Relaxed structures from a DFT study of Al(CH3)Cl adsorbed on Al-terminated NiAl(100)

They can include metastable forms and reference structures, such as a clean host or a free molecule. Learned potentials proposed many of the starting structures, and made any amorphous part.

A slab (Al49CClH3Ni36), relaxed in rev-vdW-DF2 with the first 48 atoms held:
90
Lattice="10.3862 0 0 -3.9947 9.5872 0 0 0 27.5" pbc="T T F"
Al 1.997 0.4 6
Al 5.992 1.198 6
Al -0.399 1.997 6
Al 3.595 2.796 6
Al 7.59 3.595 6
Al 1.198 4.394 6
Al 5.193 5.193 6
Al -1.198 5.992 6
Al 2.796 6.791 6
Al 6.791 7.59 6
Al 0.399 8.389 6
Al 4.394 9.188 6
Ni 0 0 7.44
Ni 3.995 0.799 7.44
Ni 7.989 1.598 7.44
Ni 1.598 2.397 7.44
Ni 5.593 3.196 7.44
Ni -0.799 3.995 7.44
Ni 3.196 4.794 7.44
Ni 7.19 5.593 7.44
Ni 0.799 6.392 7.44
Ni 4.794 7.19 7.44
Ni -1.598 7.989 7.44
Ni 2.397 8.788 7.44
Al 1.997 0.4 8.881
Al 5.992 1.198 8.881
Al -0.399 1.997 8.881
Al 3.595 2.796 8.881
Al 7.59 3.595 8.881
Al 1.198 4.394 8.881
Al 5.193 5.193 8.881
Al -1.198 5.992 8.881
Al 2.796 6.791 8.881
Al 6.791 7.59 8.881
Al 0.399 8.389 8.881
Al 4.394 9.188 8.881
Ni 0 0 10.321
Ni 3.995 0.799 10.321
Ni 7.989 1.598 10.321
Ni 1.598 2.397 10.321
Ni 5.593 3.196 10.321
Ni -0.799 3.995 10.321
Ni 3.196 4.794 10.321
Ni 7.19 5.593 10.321
Ni 0.799 6.392 10.321
Ni 4.794 7.19 10.321
Ni -1.598 7.989 10.321
Ni 2.397 8.788 10.321
Al 1.987 0.406 11.768
Al 5.982 1.184 11.759
Al -0.396 1.996 11.755
Al 3.588 2.809 11.781
Al 7.581 3.602 11.751
Al 1.208 4.388 11.763
Al 5.202 5.197 11.793
Al -1.195 5.992 11.771
Al 2.827 6.793 11.765
Al 6.776 7.58 11.787
Al 0.401 8.409 11.775
Al 4.389 9.167 11.77
Ni 10.356 0.018 13.223
Ni 7.976 1.589 13.174
Ni 5.619 3.161 13.212
Ni -0.818 3.994 13.175
Ni 0.835 6.426 13.156
Ni -1.582 7.968 13.184
Ni 3.967 0.823 13.25
Ni 1.578 2.395 13.281
Ni 3.176 4.826 13.305
Ni 7.25 5.585 13.297
Ni 2.382 8.763 13.28
Ni 4.797 7.175 13.355
Al 1.968 0.373 14.607
Al 5.997 1.189 14.601
Al -0.438 2.012 14.608
Al 3.599 2.816 14.622
Al 7.611 3.56 14.605
Al 1.123 4.413 14.587
Al 5.235 5.142 14.613
Al 6.837 7.606 14.632
Al 4.388 9.223 14.605
Al -1.128 5.98 14.721
Al 2.774 6.801 14.66
Al 0.349 8.45 14.698
Al 0.153 7.001 16.838
Cl 2.544 6.593 16.957
C -0.347 7.051 18.737
H -1.414 7.298 18.846
H -0.175 6.075 19.217
H 0.24 7.806 19.282

A slab (Al49CClH3Ni36), relaxed in rev-vdW-DF2 with the first 48 atoms held:
90
Lattice="10.3862 0 0 -3.9947 9.5872 0 0 0 27.5" pbc="T T F"
Al 1.997 0.4 6
Al 5.992 1.198 6
Al -0.399 1.997 6
Al 3.595 2.796 6
Al 7.59 3.595 6
Al 1.198 4.394 6
Al 5.193 5.193 6
Al -1.198 5.992 6
Al 2.796 6.791 6
Al 6.791 7.59 6
Al 0.399 8.389 6
Al 4.394 9.188 6
Ni 0 0 7.44
Ni 3.995 0.799 7.44
Ni 7.989 1.598 7.44
Ni 1.598 2.397 7.44
Ni 5.593 3.196 7.44
Ni -0.799 3.995 7.44
Ni 3.196 4.794 7.44
Ni 7.19 5.593 7.44
Ni 0.799 6.392 7.44
Ni 4.794 7.19 7.44
Ni -1.598 7.989 7.44
Ni 2.397 8.788 7.44
Al 1.997 0.4 8.881
Al 5.992 1.198 8.881
Al -0.399 1.997 8.881
Al 3.595 2.796 8.881
Al 7.59 3.595 8.881
Al 1.198 4.394 8.881
Al 5.193 5.193 8.881
Al -1.198 5.992 8.881
Al 2.796 6.791 8.881
Al 6.791 7.59 8.881
Al 0.399 8.389 8.881
Al 4.394 9.188 8.881
Ni 0 0 10.321
Ni 3.995 0.799 10.321
Ni 7.989 1.598 10.321
Ni 1.598 2.397 10.321
Ni 5.593 3.196 10.321
Ni -0.799 3.995 10.321
Ni 3.196 4.794 10.321
Ni 7.19 5.593 10.321
Ni 0.799 6.392 10.321
Ni 4.794 7.19 10.321
Ni -1.598 7.989 10.321
Ni 2.397 8.788 10.321
Al 2.783 6.818 11.749
Al 2.006 0.399 11.759
Al 5.997 1.188 11.778
Al -0.394 2.006 11.754
Al 3.604 2.799 11.756
Al 7.611 3.599 11.779
Al 1.178 4.405 11.774
Al 5.215 5.196 11.781
Al -1.208 5.988 11.797
Al 6.782 7.566 11.773
Al 0.387 8.389 11.786
Al 4.387 9.171 11.761
Ni 3.191 4.841 13.113
Ni 8.041 1.576 13.197
Ni 1.614 2.418 13.168
Ni 5.589 3.197 13.205
Ni -1.664 8.011 13.25
Ni -3.99 9.575 13.183
Ni 3.991 0.836 13.277
Ni -0.759 3.988 13.321
Ni 7.176 5.554 13.333
Ni 0.818 6.372 13.289
Ni 4.763 7.151 13.275
Ni 2.383 8.779 13.298
Al 1.969 0.44 14.606
Al 6.022 1.214 14.621
Al -0.359 1.965 14.608
Al 3.582 2.843 14.624
Al 7.597 3.531 14.616
Al -1.183 6.011 14.626
Al 2.788 6.794 14.628
Al 6.743 7.585 14.619
Al 0.346 8.401 14.597
Al 4.422 9.195 14.584
Al 1.268 4.337 14.727
Al 5.168 5.122 14.743
Al 3.316 4.493 16.725
Cl 2.769 6.822 16.935
C 3.42 3.97 18.618
H 3.719 2.914 18.71
H 2.446 4.094 19.116
H 4.158 4.584 19.156

A slab (Al49CClH3Ni36), relaxed in rev-vdW-DF2 with the first 48 atoms held:
90
Lattice="10.3862 0 0 -3.9947 9.5872 0 0 0 27.5" pbc="T T F"
Al 1.997 0.4 6
Al 5.992 1.198 6
Al -0.399 1.997 6
Al 3.595 2.796 6
Al 7.59 3.595 6
Al 1.198 4.394 6
Al 5.193 5.193 6
Al -1.198 5.992 6
Al 2.796 6.791 6
Al 6.791 7.59 6
Al 0.399 8.389 6
Al 4.394 9.188 6
Ni 0 0 7.44
Ni 3.995 0.799 7.44
Ni 7.989 1.598 7.44
Ni 1.598 2.397 7.44
Ni 5.593 3.196 7.44
Ni -0.799 3.995 7.44
Ni 3.196 4.794 7.44
Ni 7.19 5.593 7.44
Ni 0.799 6.392 7.44
Ni 4.794 7.19 7.44
Ni -1.598 7.989 7.44
Ni 2.397 8.788 7.44
Al 1.997 0.4 8.881
Al 5.992 1.198 8.881
Al -0.399 1.997 8.881
Al 3.595 2.796 8.881
Al 7.59 3.595 8.881
Al 1.198 4.394 8.881
Al 5.193 5.193 8.881
Al -1.198 5.992 8.881
Al 2.796 6.791 8.881
Al 6.791 7.59 8.881
Al 0.399 8.389 8.881
Al 4.394 9.188 8.881
Ni 0 0 10.321
Ni 3.995 0.799 10.321
Ni 7.989 1.598 10.321
Ni 1.598 2.397 10.321
Ni 5.593 3.196 10.321
Ni -0.799 3.995 10.321
Ni 3.196 4.794 10.321
Ni 7.19 5.593 10.321
Ni 0.799 6.392 10.321
Ni 4.794 7.19 10.321
Ni -1.598 7.989 10.321
Ni 2.397 8.788 10.321
Al 1.994 0.402 11.766
Al 5.985 1.184 11.777
Al -0.4 2.008 11.751
Al 3.616 2.793 11.783
Al 7.59 3.612 11.766
Al 1.224 4.379 11.768
Al 5.206 5.192 11.794
Al -1.203 6.004 11.769
Al 2.816 6.787 11.755
Al 6.757 7.588 11.775
Al 0.391 8.394 11.763
Al 4.374 9.181 11.768
Ni 10.344 0.041 13.197
Ni 7.988 1.617 13.201
Ni 1.608 2.386 13.24
Ni -0.77 4.039 13.166
Ni 0.834 6.368 13.151
Ni -1.649 7.981 13.203
Ni 3.975 0.775 13.284
Ni 5.661 3.167 13.271
Ni 3.193 4.8 13.284
Ni 7.242 5.628 13.303
Ni 4.746 7.191 13.315
Ni 2.362 8.733 13.291
Al 1.949 0.389 14.613
Al 6.004 1.158 14.617
Al -0.416 2.031 14.597
Al 3.622 2.796 14.608
Al 7.672 3.612 14.621
Al 5.226 5.167 14.606
Al 6.757 7.637 14.623
Al 0.322 8.33 14.593
Al 4.383 9.232 14.595
Al 1.185 4.325 14.695
Al -1.139 6.022 14.729
Al 2.765 6.758 14.655
Al 0.443 5.586 16.841
Cl 2.502 6.879 16.952
C 0.022 5.358 18.746
H -0.87 4.725 18.869
H -0.183 6.327 19.226
H 0.858 4.883 19.281

A slab (Al49CClH3Ni36), relaxed in rev-vdW-DF2 with the first 48 atoms held:
90
Lattice="10.3862 0 0 -3.9947 9.5872 0 0 0 27.5" pbc="T T F"
Al 1.997 0.4 6
Al 5.992 1.198 6
Al -0.399 1.997 6
Al 3.595 2.796 6
Al 7.59 3.595 6
Al 1.198 4.394 6
Al 5.193 5.193 6
Al -1.198 5.992 6
Al 2.796 6.791 6
Al 6.791 7.59 6
Al 0.399 8.389 6
Al 4.394 9.188 6
Ni 0 0 7.44
Ni 3.995 0.799 7.44
Ni 7.989 1.598 7.44
Ni 1.598 2.397 7.44
Ni 5.593 3.196 7.44
Ni -0.799 3.995 7.44
Ni 3.196 4.794 7.44
Ni 7.19 5.593 7.44
Ni 0.799 6.392 7.44
Ni 4.794 7.19 7.44
Ni -1.598 7.989 7.44
Ni 2.397 8.788 7.44
Al 1.997 0.4 8.881
Al 5.992 1.198 8.881
Al -0.399 1.997 8.881
Al 3.595 2.796 8.881
Al 7.59 3.595 8.881
Al 1.198 4.394 8.881
Al 5.193 5.193 8.881
Al -1.198 5.992 8.881
Al 2.796 6.791 8.881
Al 6.791 7.59 8.881
Al 0.399 8.389 8.881
Al 4.394 9.188 8.881
Ni 0 0 10.321
Ni 3.995 0.799 10.321
Ni 7.989 1.598 10.321
Ni 1.598 2.397 10.321
Ni 5.593 3.196 10.321
Ni -0.799 3.995 10.321
Ni 3.196 4.794 10.321
Ni 7.19 5.593 10.321
Ni 0.799 6.392 10.321
Ni 4.794 7.19 10.321
Ni -1.598 7.989 10.321
Ni 2.397 8.788 10.321
Al 2.004 0.406 11.755
Al 5.998 1.173 11.783
Al -0.398 2.012 11.752
Al 3.606 2.795 11.755
Al 7.613 3.599 11.779
Al 1.178 4.406 11.771
Al 5.223 5.189 11.782
Al -1.203 5.995 11.796
Al 2.784 6.817 11.751
Al 6.774 7.57 11.771
Al 0.389 8.391 11.79
Al 4.382 9.17 11.765
Ni 3.193 4.837 13.093
Ni -0.002 0.006 13.176
Ni 8.036 1.572 13.202
Ni 1.607 2.424 13.177
Ni 5.604 3.175 13.214
Ni -1.682 8.023 13.231
Ni 3.986 0.83 13.281
Ni -0.76 4.011 13.321
Ni 7.197 5.566 13.335
Ni 0.843 6.383 13.279
Ni 4.749 7.149 13.264
Ni 2.386 8.726 13.335
Al 1.96 0.442 14.602
Al 6.023 1.189 14.616
Al -0.367 1.977 14.604
Al 3.586 2.846 14.603
Al 7.604 3.535 14.612
Al -1.169 6.038 14.627
Al 6.733 7.597 14.614
Al 0.322 8.398 14.601
Al 4.427 9.188 14.588
Al 1.253 4.349 14.709
Al 5.19 5.126 14.702
Al 2.808 6.739 14.718
Al 3.255 4.687 16.545
C 2.821 6.846 16.849
H 1.975 7.556 16.75
H 3.721 7.412 17.137
H 2.499 6.28 17.747
Cl 3.425 3.979 18.571
